We ran PBEsol+DMFT on W2CoPt2Ni in P4mm (on the lattice of Fe2CoPt2Ni) and found that its largest long-lived d-shell local moment in the paramagnetic state is 1.224 μB, its maximum equal-time d-shell moment is 1.693 μB and its mass enhancement m*/m is 2.884. We ran HSE06 on PtTiSi in P-62m and found that its calculated E_gap is 0.00 eV.